Simulation summary

RbLaS2 (R-3m, No. 166) / DFT-PBE / ΔH_f -1.91 eV per atom
LiMn2O2(PO4) (P-1, No. 2) / r2SCAN+U / ΔH_f -2.28 eV per atom
FrMn2As2 (I4/mmm) / DFT-r2SCAN / ΔH_f -0.59 eV per atom
NiCu3Sb2 (P-4m2, No. 115) / DFT-r2SCAN / ΔH_f -0.03 eV per atom
SrMn5O6 (P31m, No. 157) / r2SCAN+U / ΔH_f -2.12 eV per atom
CaMnF5 (Immm, No. 71) / r2SCAN+U / ΔH_f -3.38 eV per atom
Si4B28O29S14 (P3, No. 143) / r2SCAN+rVV10 / ΔH_f -1.82 eV per atom
KFeSiO4 (I-4, No. 82) / r2SCAN+U / ΔH_f -2.42 eV per atom
CuBe (Pm-3m) / DFT-PBE / ΔH_f -0.10 eV per atom
Sr2CrTcO6 (Cmc21) / r2SCAN+U / ΔH_f -2.57 eV per atom
TlFeSe2 (C2/m, No. 12) / DFT-PBE / ΔH_f -0.37 eV per atom
CsCaNi4As4 (P4/mmm, No. 123) / DFT-r2SCAN / ΔH_f -0.57 eV per atom
MgZn8P6 (C2/m), no spin / DFT-r2SCAN / ΔH_f -0.26 eV per atom
SrY2Se4 (P2/m, No. 10) / HSEsol / ΔH_f -2.20 eV per atom
GaO (P21/m) / DFT-r2SCAN / ΔH_f -1.60 eV per atom
ZnSO4 (C2221, No. 20) / DFT-PBE / ΔH_f -1.40 eV per atom; vs measured: ZnSO4 (Pnma): formation enthalpy = -978.55 kJ/mol (298 K)
delafossite AgInO2 (R-3m) / DFT-HSE06 / ΔH_f -1.07 eV per atom
ZrMnAs2 (I-42d, No. 122) / DFT-r2SCAN / ΔH_f -0.52 eV per atom
TlLuO2 (R-3m, No. 166) / r2SCAN+rVV10 / ΔH_f -2.61 eV per atom
RbNiBr3 (P63/mmc, No. 194) / DFT-r2SCAN / ΔH_f -1.24 eV per atom
Cu2Mn8Se9 (Cm, No. 8) / DFT-r2SCAN / ΔH_f -0.80 eV per atom
Zn2Hf3Ta2O13 (P-1) / DFT-HSE06 / ΔH_f -2.88 eV per atom
Cs2BeSiS4 (Fddd, No. 70) / DFT-PBE / ΔH_f -1.17 eV per atom
Li2Fe5S8 (P-4, No. 81) / r2SCAN+rVV10 / ΔH_f -0.70 eV per atom